{"formula": "rutile SnO2", "case": "niobium-for-tin substitution adjacent to an aluminum-for-tin substitution, charge +1, spin 1/2, about Cs symmetry, nucleus: Nb with 6 O at 1.89 to 2.08 Å, part of the defect, 4.69 Å from the atom with the most spin", "xc": "r2SCAN on HSE06 geometries", "remark": "transition-metal guests' couplings missed their lab check; in a test radical the isotropic part was over 25% off the all-electron value", "isotropic part of the ⁹³Nb hyperfine tensor [MHz]": -0.79, "anisotropic hyperfine constant b of ⁹³Nb (A∥ = a + 2b) [MHz]": 0.14}
{"formula": "monoclinic HfO2", "sg": "#14", "case": "tin-for-hafnium substitution adjacent to a niobium-for-hafnium substitution, charge -2, spin 1/2, about C1 symmetry, nucleus: Nb with 7 O at 1.95 to 2.28 Å, part of the defect and with the most spin", "xc": "HSE06 hybrid DFT", "remark": "transition-metal guests' couplings missed their lab check; much of the isotropic part may be the PAW potential's error; the PAW potential put a test molecule's isotropic part far off; the orbital term is left out, and may be large", "isotropic part of the ⁹³Nb hyperfine tensor [MHz]": -267}